HSE run on a-La18.18Si18.18O63.64, Al-for-La substitution (remark: this method missed its lab check; a learned potential made the glass) finished: standard deviation over sites of the vertical charge transition level above the VBM, charge +1 to 0 = 0.17 eV